r2SCAN+rVV10 run on short-circuited capacitor of tetragonal P4mm PbTiO3 (001) between a SrO-terminated SrRuO3(001) bottom electrode and a SrO-terminated SrMoO3(001) top electrode, 17 cation planes thick, ending in TiO2, cubic perovskite SrRuO3 and cubic perovskite SrMoO3 strained to fit the film, abrupt single-domain model, polarized away from the top interface, planes counted from the interface that the polarization points away from (remark: not checked against measurements) finished: out-of-plane polar cation-anion offset in cation plane 7 = 0.26 Å, out-of-plane polar cation-anion offset in cation plane 8 = 0.33 Å, out-of-plane polar cation-anion offset in cation plane 9 = 0.26 Å, out-of-plane polar cation-anion offset in cation plane 10 = 0.33 Å, out-of-plane polar cation-anion offset in cation plane 11 = 0.26 Å, out-of-plane polar cation-anion offset in cation plane 12 = 0.33 Å
DFT-HSE06 run on wurtzite AlN [P63mc], Zn_Al-V_N, total spin moment of 1 μB in the -1 charge state and 0 μB in the -2 charge state (remark: such values missed their lab check) finished: relaxation energy (charge -1, from the geometry of charge -2) = 0.79 eV, Huang Rhys factor (charge -1, from the geometry of charge -2) = 16, effective phonon energy (charge -1, along the -1/-2 configuration coordinate) = 41 meV, relaxation energy (charge -2, from the geometry of charge -1) = 0.75 eV, Huang Rhys factor (charge -2, from the geometry of charge -1) = 15, effective phonon energy (charge -2, along the -1/-2 configuration coordinate) = 42 meV
r2SCAN+rVV10//rev-vdW-DF2 run on the reaction AlH3(N(CH3)3)* → AlH3* + N(CH3)3* on Al/Rh-terminated RhAl(110) precovered with 15.8 Rh per nm², 1.01 nm² cell (remark: the same calculation in rev-vdW-DF2 missed its lab check on clean surfaces' barriers; an adsorbed state may be short-lived; it may split as it lands; only an estimate, as no saddle converged) finished: activation barrier from the adsorbed reactant = 1.87 eV
r2SCAN on r2SCAN+rVV10 geometries run on clean W(110), reacted H2Se (split into Se (on W) and 2 × H (on W)), 0.88 nm⁻² coverage (remark: other products may be lower) finished: work function with the adsorbate = 4.81 eV
transition-state theory with Eckart tunneling on r2SCAN-D4//ωB97X-D3(BJ) run on ligand redistribution TaCl5(g) + Ga(CH3)3(g) → Ta(CH3)Cl4(g) + Ga(CH3)2Cl(g) (remark: not checked against measurements; overstated, as the saddle lies below the reactants) finished: log10 of the rate constant in cm³ molecule⁻¹ s⁻¹ (100 °C, high-pressure limit) = -12.6, log10 of the rate constant in cm³ molecule⁻¹ s⁻¹ (200 °C, high-pressure limit) = -13.0, log10 of the rate constant in cm³ molecule⁻¹ s⁻¹ (300 °C, high-pressure limit) = -13.2, log10 of the rate constant in cm³ molecule⁻¹ s⁻¹ (400 °C, high-pressure limit) = -13.4
PBE0-D3(BJ)//ωB97X-D3(BJ) run on reactant complex for gas-phase oxidative addition of SiH2Cl2 to Pt(CH3)2(CO) to give PtH(SiHCl2)(CH3)2(CO), singlet spin state (remark: not checked against measurements) finished: enthalpy at 298 K relative to the separated reactants = -49.1 kJ/mol
rev-vdW-DF2//r2SCAN+rVV10 run on adatom-reconstructed clean Si(111)-2×2, reaction P(SiH3)3(g) → P(SiH3)2* + SiH3* (dissociative adsorption; P(SiH3)2 goes to the Si adatom and SiH3 to the Si rest atom) at an adatom and the nearest rest atom (bare Si and bare Si), lateral cell area of 1.54 nm² (remark: not checked against measurements) finished: reaction energy (from the separated reactants to the product) = -2.28 eV
r2SCAN+rVV10 run on amorphous SiO2 with one OH group to six Si (modelled as Si36O75H6), reaction Si-OH + HBr → Si-Br + H2O of one molecule with one Si-OH bond, at one 1.61 Å bond picked as typical, with the attacked Si bonded to 4 O, and the leaving O to 1 H and 1 Si at an angle of 120° to the bond (remark: this method missed its lab check on reaction energies; the glass is a bond-switching model) finished: free energy of reaction (each gas at 1 bar, with the by-product removed to the gas, 25 °C) = 0.50 eV, free energy of reaction (each gas at 1 bar, with the by-product removed to the gas, 400 °C) = 0.49 eV, free energy of reaction (each gas at 1 bar, with the by-product removed to the gas, 900 °C) = 0.49 eV
RPBE ΔSCF on r2SCAN+rVV10 geometries run on clean Ta(110), N atom (in H3N2; bonded to H and N, and to 2 Ta of the surface) of the adsorbed product of the step N2H4 → NHNH2* + H* (N2H4 dissociates at a bond to H), 0.81 nm⁻² coverage (remark: not checked against measurements; the product may have lower forms) finished: core-level N 1s binding-energy shift (relative to N bonded to 2 H and N in gaseous N2H4, after adding the adsorbate-free surface's work function) = -2.04 eV
DFT-r2SCAN run on polar orthorhombic (Pca21) HfO2 with Al on 3.12% of the cation sites, Sc on 3.12% of the cation sites and compensating vacancies on 1.56% of the O sites, stress-free, one quasi-random Hf30AlScO63 cell finished: mean static permittivity (at fixed strain) = 21.4, static permittivity along the long axis a (at fixed strain) = 18.8, static permittivity along b (at fixed strain) = 23.2, static permittivity along the polar axis c (at fixed strain) = 22.0
HISS run on monoclinic Ga2O3, H_i-O_i, total spin moment of 0 μB in the +1 charge state and 1 μB in the 0 charge state (remark: one charge is never the lowest (negative U); this method missed its lab check) finished: transition level above valence band (+1/0) = 3.84 eV, transition level below conduction band (+1/0) = 1.55 eV
HSE06-D3(BJ)//r2SCAN+rVV10 run on α-cristobalite SiO2(101) surface with 4.9 NH2/nm², reaction N-H* + MgCp2 → N-Mg(C5H5)* + CpH (first ligand exchange), lateral cell size 1.63 nm² (remark: the surface is metastable, as it has a lower form) finished: calculated gap of the thin slab with its surface states (before the step) = 6.05 eV, highest occupied level of the slab (before the step, relative to vacuum) = -6.70 eV, lowest unoccupied level of the slab (before the step, relative to vacuum) = -0.64 eV, calculated gap of the thin slab with its surface states (after the step, with any gaseous product gone) = 4.85 eV, highest occupied level of the slab (after the step, with any gaseous product gone, relative to vacuum) = -5.90 eV, lowest unoccupied level of the slab (after the step, with any gaseous product gone, relative to vacuum) = -1.05 eV